DFT results

| Compound | Space group | Case | Functional | ħω_p (Drude) [eV] |
|---|---|---|---|---|
| C3Cr2Ta2 | C2/m, monoclinic | wavelength: 633, thickness: 10 | PBEsol, from the optical spectrum | 3.29 |